DFT results

Q: What does GGA-PBEsol give for Hg4TeSO8 (space group No. 3) (remark: doubtful: it includes the strain energy of another functional's geometry)?
A: The energy of mixing from Hg2SO4 and Hg2TeO4 in the P2/c structure is 9.470 meV/atom.